## (110)-oriented Mo$_{2}$RuCu surface (P4mm), 4.5 Å film
r2SCAN results
work function Φ: 4.61 eV

## ZrNb3O6 (R-3), Hf substituting for Nb, 1 in 12
DD-r2SCANH results
calculated max. energy gap near E$_{F}$: 1.516 eV
calculated occupied-unoccupied gap: 1.516 eV
total spin moment per cell: 1 Bohr magnetons
highest spin moment of any atom: 0.141 Bohr magnetons

## Cu$_{2}$La$_{2}$O$_{2}$SSe (P4mm)
r2SCAN results
orientationally averaged effective hole mass (harmonic average): 0.764 m_0

## MgHg2Te3 (Imm2), (010) surface, 13.8 Å film
MACE-MPA-0 (machine-learned potential) results
γ$_{surf}$: 0.09 J/m2